Compound & Symmetry & System & Functional & Remark & Result \\
\hline
Zr diffusion along the Σ7 (21-30)[0001] symmetric tilt grain boundary in hcp Ru & - & - & r2SCAN & this method missed its lab check; may depend on the cell's width & minimum activation energy over directions, referenced to bulk diffusion -0.87 eV; activation energy of the triple product sδD_gb minus that of bulk diffusion (easiest direction) -3.04 eV \\
SiH2Cl2* → SiHCl2* + H* on Br-precovered, Si-terminated TaSi2(10-12) (7.9 Br/nm²) & - & 1.53 nm² of surface per periodic cell & r2SCAN+rVV10//rev-vdW-DF2 & the same calculation in rev-vdW-DF2 missed its lab check on clean surfaces' barriers; the surface itself rearranges; the layer rearranges into a higher form than its reference, and a lower one may exist; the layer has a lower arrangement that the search missed; may include a further rebuilding of the surface; the barrier may be far too high, as the top wasn't joined to the reactant; no saddle, as the path falls straight to the products & highest energy on the proposed pathway, referenced to products adsorbed on separate slabs 1.16 eV \\
a-InZnO (In:Zn = 5:1) & - & In atom (bonded to 6 O; 3.13 Å from the defect) at interstitial H (charge -1; as a hydroxyl; nearest metals Zn at 2.2 Å, In at 2.4 Å, In at 2.5 Å, In at 2.7 Å and In at 3.1 Å) & HSE06 on r2SCAN geometries & such values missed their lab check, which had only other elements; a learned potential made the glass; the structure isn't a minimum in HSE06; it may ionize in a larger cell; metals trap two of the electrons, and in HSE06 such forms are almost never as stable as charge +1; includes a lasting rearrangement of the glass & ¹¹⁵In C_Q -250 MHz \\
HZO & Pc & N–La defect pair (NO–LaZr), atomically ordered alloy, global-minimum geometry for each charge state q & r2SCAN & not checked against measurements & P_min (q = +2, EF at VBM), lowest principal value of the elastic dipole tensor Pij (P > 0 for expansion) 18.2 eV; intermediate principal component of the defect elastic dipole in charge state +2, Fermi energy at the valence-band maximum, positive for a defect that expands the host 23.9 eV; highest principal component of the elastic dipole tensor, P_max (charge state +2, Fermi level at the valence band maximum, positive for expansion of the host) 32.1 eV \\
clean C54-TiSi2(001) & - & surface Ti atom (bonded to 8 Si, and to S of the adsorbate; 0.1 Å below the adsorbate-free surface's top heavy atom) beside adsorbed atomic S, coverage 0.64 × 10¹⁴ cm⁻² & PBEsol ΔSCF on r2SCAN+rVV10 geometries & its lab check passed, but had no case like this; the thin slab distorts; the surface is metastable, as it has a lower form; its calibration, in a metal, may not carry over & Ti 2p3/2 binding energy (referenced to the Fermi level, calibrated to one measured line) 453.76 eV \\
BP (F-43m) at 6.25% C occupancy of the P site (2.7×10²¹ C atoms per cm³) & - & periodic dopants in charge state q = 0, undoped lattice parameters from r2SCAN, w/o SOC & r2SCAN & the same calculation in HSE06 missed its lab check & hole optical effective mass 0.449 m₀; intraband plasma frequency 2.87 eV \\
Ge(111) with one H on each top Ge atom & - & etch step (*Ge)2GeI2 + I(g) → (*Ge)GeI3 + *Ge• (I• breaking the Ge-Ge back bond; once the site has reacted with 1 HI), simulation cell with a 1.25 nm² cross-section parallel to the surface & rev-vdW-DF2//r2SCAN+rVV10 & not checked against measurements; its electronic state is in doubt; without the halogen atom's spin-orbit coupling & energy change from the separated reactants to the product -0.99 eV \\
SiH2Cl2 on the fully Si–OH terminated Si(111) surface & - & 0.87 intact molecules per nm² & HSE06-D3//r2SCAN+rVV10 & not checked against measurements; an idealized termination & E_ads (negative for stable adsorption) -0.47 eV \\